We ran harmonic transition-state theory on r²SCAN+rVV10//rev-vdW-DF2 on the reaction SiHCl3* → SiCl3* + H* on Si-terminated TaSi2(10-12) precovered with 7.9 CH3O per nm² (1.53 nm² cell) (remark: the same calculation in rev-vdW-DF2 missed its lab check on clean surfaces' barriers; the surface itself rearranges; the layer rearranges into a lower form than its reference; an adsorbed state may be short-lived; the layer has a lower arrangement that the search missed; counts from the reactant's rearranged layer; the search may have missed a lower arrangement of the layer; may include a further rebuilding of the surface; the barrier may be too low, as DFT didn't follow the whole path; may be too fast, as any rise to the separated fragments isn't counted) and found that its log10 of the rate constant of the forward reaction in s⁻¹ at 200 °C is 6.9, its log10 of the rate constant of the forward reaction in s⁻¹ at 300 °C is 8.0 and its log10 of the rate constant of the forward reaction in s⁻¹ at 400 °C is 8.7.
When the etch step (*O)3SiF + CF4(g) → (*O)2SiF2 + *OCF3 (CF4 breaking the Si-O back bond) on amorphous SiO2 surface with 4.1 fluorine atoms per square nanometer (at the Si atom initially bonded to one F (1.56 Å) and three O (1.61, 1.62, 1.64 Å), 1.64 Å bond cleaved, 1.45 nm² surface cell) is calculated with rev-vdW-DF2//r²SCAN+rVV10 (remark: r2SCAN+rVV10 missed its lab check on barriers; one patch of a glass that a learned potential made; one site of one small amorphous model; the surface is metastable, as it has a lower form), the Ea (from the adsorbed state) is 3.15 eV, the transition-state energy relative to the separated reactants is 2.90 eV, the reverse barrier height is 4.23 eV and the overall reaction barrier, taken as the greatest climb from any state to one after it is 3.15 eV.